crystal & symmetry & case & theory & computed electronic band gap [eV] \\
\hline
triclinic Al$_5$InWO$_{12}$ & P1 & +1% biaxial strain parallel to (001), zero out-of-plane strain & PBEsol & 2.77 \\
monoclinic Hf$_2$TiIrSi$_4$ & Pm & -1.5% [010] uniaxial strain & rSCAN & 0.00 \\
tetragonal LaMnMg$_2$ & P4/mmm & - & PBE & 0.00 \\
rhombohedral Ti$_8$C$_5$ & R$\bar{3}$m & -3.6% equibiaxial strain in (0001) & PBE & 0.00 \\
zinc-blende GaBi & F-43m & +0.5% uniaxial strain along [110] & rSCAN & 0.00 \\
cubic Sr$_2$HfSnO$_6$ & Fm$\bar{3}$m & - & PBE & 3.78 \\
hexagonal HgCd$_2$S$_3$ & P6$_3$mc & - & GLLB-SC & 1.22 \\
monoclinic TiSn$_3$S$_8$ & Pm & -0.8% equibiaxial strain in (001) & r2SCAN+rVV10 & 0.17 \\